Computed values

formula; symmetry; functional; remark; net magnetization [μB per atom]; observed
Fe2 O3; C2/c, #15; PBE; -; 0.0; Fe2 O3 (phase not stated): saturation moment per atom = 0.48 μB (saturation moment at 0 K, printed per Fe atom, ferromagnetic form)
Cd2 H2 Mg2 O5; P-3m1, #164; r2SCAN+rVV10; -; 0.0; -
MgFe(CO3)2; R-3; r2SCAN+U; -; 0.4; -
Cu1 O5 Se2; C2/c, #15; PBE; -; 0.0; -
Eu1 K1 O6 Ti2; Cm, #8; r²SCAN; -; 0.6; -
Cs4 Pb4 Pd1; P4_2/n, #86; r²SCAN; -; 0.0; -
Fe3V5O12; R3; r2SCAN+U; -; 0.2; -
Gd1 Rh3 Si2; Imma, #74; PBE; -; 1.2; -
Al3 Cs2 F13 Tl2; P4mm, #99; r²SCAN; -; 0.0; -
Be2 Ru2 Si1; I4/mmm, #139; r²SCAN; -; 0.0; -
LiBaSb; P-6m2; PBE; -; 0.0; -
Na3CrO4; I-42m; r²SCAN; -; 0.1; -
Ga1 Mg3 N3; R3m, #160; r²SCAN; -; 0.0; -
Rb4Mn3F12; Cmmm; r2SCAN+U; the magnetic order is undecided; 0.0; -
Nb3 Pd1; Cmmm, #65; r²SCAN; -; 0.0; -
Lu4Ir7Ge6; Im-3m; r²SCAN; -; 0.0; -